Q: What does HSE03 give for the (1 1 1) surface of antifluorite disodium sulfide (d_slab = 3.8 Å)?
A: The EA is 1.5 eV.

Task: estimate the MACE-MPA-0 (machine-learned potential) result for the (11-20) surface of NiCu2Al (P3m1) (5.3 Å film).
Answer: surface energy 1.4 J/m²